DFT results

[WC] CsBC7 (Amm2), neutral vacant B site, 36 atoms per supercell: total spin magnetic moment of the cell = 1 Bohr magnetons, highest spin magnetic moment among all atomic sites = 0.437 Bohr magnetons
[DFT-PBE] B1 lanthanum monoselenide, (001) surface plane, film thickness 15.3 Å: vacuum work function = 2.52 eV
[PW91] 2H-molybdenum disulphide, As substitutional on S, doped at 1 in 16, biaxially strained by +1.5% in the (0001) plane (remark: doubtful): calculated maximum bandgap in the neighbourhood of the Fermi energy = 0.326 eV
[RPBE] YSc2N3 (I4/mmm), (110) surface plane, film thickness 6.9 Å (remark: doubtful: the gap is so narrow that the bands may be crossed or inverted): calculated min. direct gap = 0.135 eV
[DFT-PBEsol] ordered ScTa0.5Nb0.5O4 (Cm): E_f = -3.22 eV/atom
[PET-MAD-S 1.6 (machine-learned potential)] TiPdSi2 (Pmn2_1) (remark: without LO-TO splitting): highest Γ-point phonon frequency = 379 1/cm
[SevenNet-l3i5 (machine-learned potential)] Hf2TiSnO8 (Immm), neutral O vacancy (next to 1 Hf, 1 Sn and 1 Ti), 24-atom cell, from the pure elements: energy of formation = 3.90 eV
[DFT-PBE] TiVGe2 (Imm2), (100) surface, 9.5 Å film: density of states N(E) averaged over approximately E_F ± 0.2 eV = 0.769 states/eV per atom